Calculated properties

a mean-field microkinetic model on optB88-vdW//rev-vdW-DF2 (worse than guessing on published processes) gives thermal ALD of W on W(110) using WCl$_6$ and CH$_3$OH (doses: 10 Pa for 2 s then 100 Pa for 10 s, with 5 s purges) (remark: this model missed its lab check; saturation is unsure, as dense layers rebuild the surface; no growth of W, with solid C favoured; that may be false, as this functional puts deposition too far uphill) a net per-cycle W growth at 400 °C of 0.00 atoms/nm².